Computed values

* tetragonal Cu2 Ge1 Te4 Zn1 (space group I-4, #82), substitutional N impurity at the Te site, growth conditions giving the lowest defect formation energy: r2SCAN+rVV10 with HSE06 band edges formation energy with Fermi level in mid gap 2.64 eV
* trigonal Ba3 P2 S8 (space group P-3m1, #164), (0001) face, Ba termination above 3 S, from the bulk band edges: hybrid DFT (HSE06) electron affinity 1.69 eV
* monoclinic Ge1 O6 S2 (space group P21/c, #14), substitutional As impurity at the Ge site: r2SCAN with HSE06 band edges zero phonon line (hole capture at charge -1) 2.68 eV, relaxation energy (hole capture at charge -1) 1.13 eV, mean phonon energy (hole capture at charge -1) 71 meV, lower bound on the Huang Rhys factor (hole capture at charge -1) 15.8, classical barrier to nonradiative capture (hole capture at charge -1) 0.53 eV, emission peak if radiative (hole capture at charge -1) 1.55 eV
* orthorhombic Nb2 P1 S10 (space group P21212, #18), (021) face, P termination above S, S and 8 S: r2SCAN+rVV10 outer atoms move out from slab middle (P) -0.01 Å
* monoclinic In1 Te5 (space group Cm, #8), (100) face, Te termination above Te and Te and, on the other side, Te termination above Te and In: r2SCAN+rVV10 mean surface energy 0.34 J/m², mean tensile surface stress averaged over directions 0.3 N/m
* triclinic Cs1 Se3 Sn1 (space group P-1, #2), substitutional P impurity at the Se site, Wyckoff position 2i (0.19, 0.62, 0.61), at the chemical potential limit that most favours the defect: r2SCAN+rVV10 with HSE06 band edges formation energy with Fermi level at valence band top (charge +1) 0.55 eV, formation energy with Fermi level at valence band top (charge 0) 1.47 eV, formation energy with Fermi level at valence band top (charge -1) 2.85 eV
* SrAl2GeO6 (space group C2/c), N on O's site, site 8f at 0.14 0.21 0.7: hybrid DFT (HSE06) transition level above valence band (+1/0) 1.09 eV, transition level below conduction band (+1/0) 4.53 eV, transition level above valence band (0/-1) 2.72 eV, transition level below conduction band (0/-1) 2.89 eV
* α-Al2O3 (space group R-3c, #167), substitutional N impurity at the O site, growth conditions giving the lowest defect formation energy: r2SCAN with HSE06 band edges (remark: further charges may be stable) formation energy with Fermi level in mid gap 1.58 eV